Computed values

compound; system; method; remark; d(H_mol···C_inh), shortest [angstrom]; vertical position of the precursor's Ru atom relative to the topmost non-hydrogen atom of the unperturbed layer, positive above [angstrom]; adsorbate net charge from Bader analysis [e]
non-crystalline TiO2 with 4.1 surface OH groups per square nanometer; "bis(ethylcyclopentadienyl)ruthenium adsorbed on a full inhibitor layer of 3-hexyne (bound by hexyne + H* → C6H11*; 2.7 per nm²), less one molecule per cell,, lateral cell area: 1.46 nm²"; r²SCAN+rVV10; one patch of a glass that a learned potential made; 2.54; 0.0; 0.02